First-principles data

## NiPtS$_2$ (Pmna, no. 53)
r²SCAN+rVV10 results
enthalpy of formation: -0.48 eV atom⁻¹

## MnS$_2$ (Pa-3, no. 205)
DFT-LDA results
enthalpy of formation: -0.63 eV atom⁻¹
experimental value: MnS2 (hauserite, Pa-3): formation enthalpy = -223.8 kJ/mol (298.15 K)

## A15 Nb$_3$Si
r2SCAN meta-GGA results
enthalpy of formation: -0.41 eV atom⁻¹

## Cd$_3$Cu$_2$O$_5$ (C2/c, no. 15)
r²SCAN+U results
enthalpy of formation: -1.09 eV atom⁻¹